DFT results

unsupported 6-cation-layer (001) slab cleaved from ferroelectric o-ZrO₂ (Pca21), polar axis c, 1×2 cell, with 2 × (OH⁻ added on the positive face and H⁺ added on the negative face) per 53 Å² cell by r2SCAN+rVV10 (remark: not checked against measurements) => mean length of the bonds from OH to its 2 coordinating metal ions at the negative polar termination 2.26 Å, mean Bader charge of μ_2-OH on the face at the negative end of the polarization -0.73 e
unsupported 8-cation-layer (011) slab cleaved from ferroelectric o-Hf₀.₅Zr₀.₅O₂ (Pca21), polar axis c, Hf and Zr in alternate planes, with 1 HF taken up on each face per 37 Å² cell by r2SCAN+rVV10 (remark: not checked against measurements; it may have no barrier to the lower form; only metastable) => mean length of the bonds from OH to its 2 coordinating metal ions at the negative polar termination 2.19 Å, mean Bader charge of μ_2-OH on the face at the negative end of the polarization -0.69 e
antipolar Pbca HfO₂ (211) slab in vacuum (5 cation layers), indexed on a 10.0 × 5.2 × 5.0 Å cell, with 8 H2O taken up on each face per 89 Å² cell by r2SCAN+rVV10 (remark: not checked against measurements) => mean cation–OH bond distance for 2-fold coordinated OH at the surface 2.17 Å, mean net Bader charge of OH bridging 2 cations at the surface -0.69 e, mean Bader charge on H₂O at the surface with no bonds to cations -0.02 e, average bond length d_avg between surface H₂O and its 1 coordinating cation 2.30 Å, mean QTAIM charge of surface H₂O with 1 nearest-neighbour cation 0.00 e